First-principles data

r2SCAN+D3(BJ)-ATM run on Nb2MoN3 (100) [Cmcm], 4.4-Å-thick slab finished: density of states N(E) averaged over approximately E_F ± 0.2 eV = 0.849 states/eV per atom
PBE run on HfSSe, neutral Se-site vacancy in a sheet, supercell of 36 atoms finished: workfunction = 4.80 eV
PBE run on RbBSe3 (010) [P2_1/c], 18.4-Å-thick slab finished: electron affinity (EA) = 2.10 eV
PBE run on alpha-cadmium sulphate (100) [Pmn2_1], 9.9-Å-thick slab finished: electron affinity (EA) = 4.84 eV
PBE run on ZrPtGe2 [Pmn21] (remark: doubtful: it includes the strain energy of another functional's geometry) finished: ΔE_f = -0.56 eV atom⁻¹
WC run on Na3AsP2H18 [P-3m1] (remark: doubtful: it includes the strain energy of another functional's geometry) finished: ΔE_f = 0.08 eV atom⁻¹
AM05 run on CaCuO2 [P4/mmm], neutral Ca vacancy, 32-atom cell, from the pure elements (remark: doubtful: it includes the strain energy of another functional's geometry) finished: formation energy E_f = 7.89 eV
LDA run on W2MoS6, neutral W antisite on the S site (next to 3 W) in a sheet, 27-atom host supercell, chemical potentials taken from the elemental phases finished: formation energy E_f = 7.16 eV